Simulation summary

[r2SCAN+rVV10] (110) surface of germanium with every outermost atom terminated by a single hydrogen atom, etch step (*Ge)(*GeH)2GeCl + HF(g) → (*Ge)(*GeH)GeClF + *GeH2 (HF breaking the Ge-Ge chain bond), computational cell spanning 1.36 nm² in the surface plane (remark: this method missed its lab check on barriers): activation barrier relative to the adsorbed reactants = 2.37 eV, TS energy relative to isolated reactants = 2.05 eV, Ea (reverse) = 1.15 eV
[ωB97M-V//r2SCAN+rVV10 with a CCSD(T) cluster correction] α-cristobalite SiO2(101) with 2.4 OSiMe3 and 2.4 OH per nm², etch step (*O)Si(CH3)3 + HF(g) + H2O(g) → (*O)SiF(CH3)2 + CH4(g) + H2O(g) (HF replacing CH3, with H2O as the proton's relay), 1.63 nm² cell (remark: r2SCAN+rVV10 missed its lab check on barriers; a higher saddle may lie on the way): activation barrier relative to the adsorbed state = 2.68 eV, transition state energy with respect to the separated reactants = 1.38 eV, reverse activation barrier relative to the adsorbed products = 3.72 eV